| Compound | Space group | Case | Functional | Remark | Result |
|---|---|---|---|---|---|
| hafnium(IV) oxide (HfO₂) | Pca2₁ | Ta_Hf-Sc_Hf, charge +1, spin 1/2, about C1 symmetry, nucleus: Ta with 7 O at 1.89 to 2.21 Å, part of the defect, 3.48 Å from the atom with the most spin | PBEsol on HSE06 geometries | the electron may be partly the host's own | site spin magnetisation (Voronoi-cell integration) -0.001 electrons |
| bare α-quartz SiO2(0001), closed by siloxane bridges | - | etch step (*O)3SiF + HF(g) + HF(g) → (*O)2SiF2 + *OH + HF(g) (HF breaking the Si-O back bond, with a second HF as the proton's relay; once the site has reacted with 1 HF), 1.44 nm² cell | RPBE//r2SCAN+rVV10 | not checked against measurements; a better way to the gas may need less | desorption energy E_des of the volatile product 0.07 eV |